DFT results

Formula, Space group, Method, Result
Ra₃In₂O₅F₂, I4/mmm, r2SCAN shifted to the HSE06 gap, refractive index at long wavelengths 1.89; electronic permittivity 3.57; refractive index at 589 nm 1.93; birefringence at long wavelengths 0.030; birefringence at 589 nm 0.037; Abbe number 30
InSnF₄, P1̄, DFT-r2SCAN, distance to the next valence band 0.80 eV
Pd15ZnBi4, P4/mmm, DFT-r2SCAN, formation energy -0.26 eV/atom
Zr₂NbSi₂, P4/mbm, DFT-r2SCAN, resistivity times mean free path along worst axis 22.2 ×10⁻¹⁶ Ω m²